Relaxed structures from a DFT study of the reaction SiH3CH3* → CH3* + SiH3* on Si-terminated C54-TiSi2(111) precovered with 8.8 Br per nm²

They can include metastable forms and reference structures, such as a clean host or a free molecule. Learned potentials proposed many of the starting structures, and made any amorphous part.

A slab (Br12Si48Ti24), relaxed in rev-vdW-DF2 with the first 30 atoms held:
84
Lattice="11.8869 0 0 -3.2621 11.4608 0 0 0 25" pbc="T T F"
Si 0.07 2.651 6
Si 6.014 2.651 6
Si 2.945 6.471 6
Si 8.889 6.471 6
Si -0.123 10.292 6
Si 5.82 10.292 6
Si 3.042 1.896 6.934
Si 8.986 1.896 6.934
Si -0.026 5.716 6.934
Si 5.917 5.716 6.934
Si 2.849 9.536 6.934
Si 8.792 9.536 6.934
Ti 5.072 0.384 7.256
Ti 11.016 0.384 7.256
Ti 2.004 4.204 7.256
Ti 7.947 4.204 7.256
Ti -1.065 8.024 7.256
Ti 4.879 8.024 7.256
Ti -0.968 3.448 8.19
Ti 4.975 3.448 8.19
Ti 1.907 7.269 8.19
Ti 7.85 7.269 8.19
Ti -1.162 11.089 8.19
Ti 4.782 11.089 8.19
Si 1.062 1.936 8.512
Si 7.005 1.936 8.512
Si 3.937 5.757 8.512
Si 9.88 5.757 8.512
Si 0.868 9.577 8.512
Si 6.812 9.577 8.512
Si 3.987 1.219 9.427
Si 6.847 5.021 9.428
Si -2.143 8.863 9.434
Si 3.838 8.864 9.429
Si 9.962 1.182 9.452
Si 0.902 5.026 9.457
Si 8.809 3.439 9.7
Si 2.912 3.472 9.703
Si -0.199 7.32 9.65
Si 5.812 7.299 9.709
Si 2.692 11.107 9.688
Si 8.703 11.078 9.74
Si 2.916 6.566 10.508
Si -0.052 2.696 10.586
Si 8.804 6.454 10.554
Si 5.894 2.678 10.678
Si 5.872 10.323 10.778
Si -0.145 10.36 10.766
Ti 7.901 1.109 10.969
Ti 1.979 1.222 11.04
Ti 4.846 5.01 11.03
Ti 1.851 8.813 11.092
Ti -1.065 4.987 11.224
Ti 7.867 8.726 11.191
Ti 4.95 0.445 11.91
Ti 1.807 4.203 11.889
Si 0.904 6.595 11.9
Ti -1.215 7.947 11.925
Si 3.754 10.226 11.883
Ti 10.972 0.383 11.956
Ti 7.803 4.13 11.976
Ti 4.834 7.938 11.989
Si 9.785 2.584 12.097
Si 3.868 2.735 12.145
Si 6.815 6.421 12.094
Si -2.128 10.381 12.123
Si 3.169 6.245 12.884
Si 8.975 6.351 13.132
Si 0.676 1.96 13.231
Si 5.662 3.618 13.303
Br 6.982 0.485 13.548
Si 1.446 9.141 13.593
Br -0.06 4.308 13.701
Si 7.69 9.339 13.696
Br 0.41 11.227 14.191
Br 8.762 3.12 14.289
Br 6.742 11.456 14.325
Br -0.32 7.797 14.442
Br 5.678 8.121 14.494
Br 1.302 1.801 15.424
Br 5.13 4.275 15.423
Br 8.819 6.17 15.449
Br 2.646 9.008 15.541
Br 8.979 9.543 15.578
